crystal; symmetry; method; electron mass (at 5° from [11−1]) [m_e]; electron mass (at 24° from [1−11]) [m_e]; electron mass (at 3° from [1−1−1]) [m_e]
triclinic Sm2ZnS2O14Te2; P-1; r2SCAN meta-GGA; 1.3; 4.7; 14